Simulation summary

compound  space group  case  functional  remark  result
Ge:Mg (Fd-3m, [Mg] = 6.8×10²⁰ cm⁻³, 1.56% of Ge sites)  -  periodically repeated neutral dopants, lattice constants fixed at the undoped r2SCAN values, no SOC, L-point conduction band edge  LAK on r2SCAN geometries  not checked against measurements; the band is ill-defined at some k-points  unfolded-band spectral weight at kF 58 %; contribution of magnesium orbitals to the band on the Fermi surface (FS) 2.9 %; host band weight on the substitution site before doping (at the Fermi surface) 1.6 %
hydroxylated (111) surface of bixbyite-type In2O3 with a bridging OH coverage of 3.4 nm⁻²  -  surface In atom (bonded to 5 O; 1.5 Å below the adsorbate-free surface's top heavy atom) beside the adsorbed product of the step O-GaEt2* + H2O → O-GaEt(OH)* + C2H6 (earlier: GaEt3 binds at O-H and loses Et as C2H6), θ = 0.56 nm⁻²  r2SCAN ΔSCF on r2SCAN+rVV10 geometries  its lab check passed, but had no case like this; the product may have lower forms  ΔBE(In 3d5/2) vs. the substrate peak 0.51 eV; In 3d5/2 initial-state shift vs. the substrate line 0.47 eV; final-state term of ΔEB(In 3d5/2) relative to the substrate peak 0.04 eV
α-quartz SiO2  P3221  C on O's site next to S on O's site, charge +1, spin 1/2, about C1 symmetry, nucleus: Si with 3 O at 1.60 to 1.64 Å and 1 C at 1.86 Å, 1.86 Å from the atom with the most spin  HSE  the isotropic part lacks core polarization  isotropic ²⁹Si hyperfine parameter A_iso 33.0 MHz; ²⁹Si dipolar hyperfine coupling T (A∥ = a_iso + 2T) -2.28 MHz
clean Si(001)-2x1  -  reaction SnH4(g) → SnH3* + H* (dissociative adsorption) at the two atoms of one dimer (bare Ge and bare Ge), surface cell area 2.36 nm²  rev-vdW-DF2//r2SCAN+rVV10  not checked against measurements  E_ads of the unreacted molecule (negative = bound) -0.64 eV
gaseous FeCl2(CO)4  -  name: tetracarbonyldichloroiron  binary-encounter-Bethe (BEB) theory on G0W0 levels//ωB97X-D3(BJ)  not checked against measurements  total electron impact ionisation cross-section at 70 eV 21.5 Å²; total electron impact ionisation cross-section at 100 eV 21.8 Å²; total electron impact ionisation cross-section at 200 eV 18.4 Å²; total electron impact ionisation cross-section at 500 eV 11.5 Å²; total electron impact ionisation cross-section at 1000 eV 7.15 Å²
clean Nb(110)  -  ordered monolayer of the carboxylic acid C9H18O2 (R-COOH → RCOO* + ½ H2, R = octyl), 4.34 × 10¹⁴ molecules/cm², 1 per cell  rev-vdW-DF2  not checked against measurements; a carboxylate has bent over, and binds through its carbon too  average reaction energy per adsorbate (uncoated surface and gas as reference, negative = favourable) -3.75 eV; area-normalised energy of reaction between the uncoated substrate and the vapour (negative when exothermic) -16.3 eV/nm²
gaseous Ni(OH)(acac)  -  name: (acetylacetonato)(hydroxo)nickel  binary-encounter-Bethe (BEB) theory on G0W0 levels//ωB97X-D3(BJ)  not checked against measurements  total electron impact ionisation cross-section at 10 eV 0.133 Å²; total electron impact ionisation cross-section at 12 eV 0.760 Å²; total electron impact ionisation cross-section at 15 eV 2.31 Å²; total electron impact ionisation cross-section at 20 eV 6.15 Å²; total electron impact ionisation cross-section at 30 eV 12.2 Å²; total electron impact ionisation cross-section at 50 eV 18.1 Å²
dissociation step H2(a) → 2 H(a) over Mo(321) with an adlayer of 1.8 C6H6 per nm²  -  1.67 nm² surface supercell  optB88-vdW//rev-vdW-DF2  the same calculation in rev-vdW-DF2 missed its lab check on clean surfaces' barriers; the clean surface's cell may differ in width  ΔEa,app (covered − clean), with gas-phase reference states 0.12 eV
4H-carborundum  -  molybdenum replacing silicon, 4H polytype, charge +1, spin 1/2, on the quasi-cubic site of Si, about Cs symmetry, nucleus: Si with 4 C at 1.88 to 1.90 Å, 3.18 Å from the atom with the most spin, mean of 6 alike  DD-PBE0 on HSE06 geometries  the isotropic part lacks core polarization  isotropic ²⁹Si hyperfine parameter A_iso -38.3 MHz; ²⁹Si dipolar hyperfine coupling T (A∥ = a_iso + 2T) -2.75 MHz
atomic H adsorbed on Ni/Si-terminated NiSi(111) precovered with 1.3 iPr-amd per nm²  -  1.54 nm² cell, iPr-amd: N,N'-diisopropylacetamidinate  RPBE//rev-vdW-DF2  the same calculation in rev-vdW-DF2 missed its lab check on clean surfaces  formation energy with H2(g) as the reference state -0.48 eV
fluorinated hexagonal (wurtzite) ZnO(10-10) with a surface F density of 11.9 nm⁻²  -  surface O atom (bonded to 3 Zn; 2.7 Å below the adsorbate-free surface's top heavy atom) beside intact adsorbed EtSH, θ = 0.75 nm⁻²  r2SCAN on r2SCAN+rVV10 geometries  the surface is metastable, as it has a lower form; a bond of the surface opens  O Bader charge (ground state) -1.24 e; Q_Bader of O (final state, incl. core-hole charge) -0.77 e
amorphous In-Ga-Zn-O (In:Ga:Zn = 3:2:1)  -  O atom (neighbours Ga at 1.85 Å (which has 4 O), In at 2.05 Å (5 O), In at 2.12 Å (6 O)), pristine structure from quench run 4, 1 eV line broadening, absolute energy scale set by the measured peak of ZnO  r2SCAN with half a core hole  such values missed their lab check; a learned potential made the glass  O K-edge absorption onset at a cross section of 0.25 Mb 531.89 eV; center of mass of the O K-edge XAS spectrum between 528 and 548 eV 538.91 eV; position of the 1st of 3 absorption peaks at the O K edge 533.8 eV; position of the 2nd of 3 oxygen K-edge absorption peaks 535.7 eV; O K-edge photoabsorption peak location (no. 3 of 3) 539.6 eV
zinc-blende gallium(III) arsenide  F-43m  interstitial hydrogen paired with an arsenic vacancy, spin-polarized, total moment 1 μB at charge state +1 and 0 μB at charge state 0  HISS  one charge is never the lowest (negative U); one vibration describes it poorly; from an extrapolated curve; such barriers missed their lab check, and real ones can be far lower  Marcus barrier for valence-band hole capture by the 0 charge state 0.01 eV
beta-trisilicon tetranitride  P6_3/m  carbon replacing silicon paired with boron replacing silicon, spin-polarized, total moment 1 μB at charge state -2 and 0 μB at charge state -3  HSE  the pair isn't bound at some charges; one vibration describes it poorly; such values missed their lab check  mean number of phonons emitted (Huang–Rhys factor) on relaxing in charge state -2 from the charge -3 geometry 32; effective harmonic phonon energy of the q = -2 potential energy curve in the -2/-3 configuration coordinate diagram 81 meV; mean number of phonons emitted (Huang–Rhys factor) on relaxing in charge state -3 from the charge -2 geometry 20; effective harmonic phonon energy of the q = -3 potential energy curve in the -2/-3 configuration coordinate diagram 89 meV; PL FWHM (0 K, hole capture, initial charge -3) 0.66 eV
clean Si(001)-2×1  -  band of the Si-H stretch of SiH bonded to Ge and two Si (one mode per cell) at the reacting site after the step SiHCl3(g) → SiCl3* + H* (at the two atoms of one dimer (bare Si and bare Ge)), 2.4 nm² cell  rev-vdW-DF2  the product may have lower forms  mean internuclear distance r of the bonds taking part in the stretch 1.504 Å
Ge(001) surface with a 2×1 surface unit cell and Cl termination  -  reaction P(SiH3)3(g) + Cl* → P(SiH3)2* + SiH3Cl(g) (exchange with a surface group; the two bonds swap partners) at a surface Ge atom, surface cell area 2.56 nm²  ωB97M-V//r2SCAN+rVV10  not checked against measurements  energy barrier measured from the adsorbed state 0.57 eV; transition state energy with respect to the isolated reactants 0.06 eV; backward barrier from the adsorbed products 0.84 eV
BaF2  Fm-3m  fluorite-type structure, in tension along [110], other stresses relaxed  r²SCAN  this method missed its lab check; in r2SCAN an instability sets in before the peak  ideal tensile strength σ_ideal at the first Cauchy stress maximum 9.27 GPa; ideal strength to Young's modulus ratio 0.136
an O vacancy with added H near the interface of amorphous Al2O3 on β-Ga2O3(-201)  -  5.0 Å into the amorphous Al2O3 from interface 1  HISS  one site in one model; the passivant doesn't stay bonded at the defect; the same calculation in HSE06 missed its lab check  Fermi-level position of the +3/+1 charge-state crossover above the β-Ga2O3 VBM 3.87 eV
the reaction Al(CH3)2Cl* → Al(CH3)2* + Cl* on Al-terminated RuAl(100) precovered with 6.5 CH3 per nm²  -  1.07 nm² cell  harmonic transition-state theory on rev-vdW-DF2  this method missed its lab check on clean surfaces' barriers; the saddle has no imaginary mode on a rigid slab; the layer rearranges into a higher form than its reference, and a lower one may exist; may be too fast, as any rise to the separated fragments isn't counted  log10 of the probability of reaction per impinging gas molecule at 300 °C, provided the layer does not block it -13.3
one O atom on free-standing graphene with a trivacancy  -  -  HSE06-D3(BJ) on r2SCAN+rVV10 geometries  barely checked against measurements  energy released on binding the free atom at its most stable site 7.56 eV; deepest-site binding energy relative to ½ O2 (negative if favourable) -4.88 eV; energy of the deepest site relative to adsorption on the pristine sheet -5.96 eV
defect complex of an oxygen vacancy and an added sulfur atom near the a-Al2O3/a-InGaZn4O7 heterointerface  -  0.1 Å into the a-Al2O3 from interface 1  HSE  one site in one model; shallow levels aren't counted; the defect moves or rebonds away from this site; includes a wider rearrangement of the stack; a more oxidized form may be more stable; a charge that is stable in HSE06 wasn't tried in r2SCAN; its depth differs with its charge  stable charge state at the VBM of amorphous InGaZn4O7 6 e
amorphous In-Ga-Zn-O (In:Ga:Zn = 1:3:6)  -  In atom (bonded to 5 O; 3.40 Å from the defect) at interstitial H (charge +1; as a hydroxyl; nearest metals Zn at 2.3 Å, Ga at 2.5 Å, Ga at 2.6 Å, Zn at 2.7 Å and Ga at 3.1 Å)  r²SCAN  not checked against measurements; a learned potential made the glass; without the cell's charged background, about 0.2 eV higher per unit of positive charge; with the core hole its sign may differ  In 1s binding energy shift in the initial-state approximation, relative to the In mean in the pristine film 0.00 eV; In 1s BE shift (initial state only, same atom, defective minus pristine) 0.07 eV
defect complex of an oxygen vacancy and an added selenium atom near the a-SiO2/a-InGaZnO4 heterointerface  -  1.3 Å into the a-InGaZnO4 from interface 1  HSE  one site in one model; this method missed its lab check  isotropic HFCC (77Se) of the atom with the largest spin population, charge state +1 85.3 MHz
α-gallium(III) nitride  -  mercury replacing gallium, charge 0, spin 1/2, about Cs symmetry, nucleus: Ga with 4 N at 1.92 to 1.96 Å, 5.18 Å from the atom with the most spin, mean of 2 alike  DD-PBE0 on HSE06 geometries  -  CQ(⁶⁹Ga) -6.84 MHz; Voronoi spin population of the atom 0.004 electrons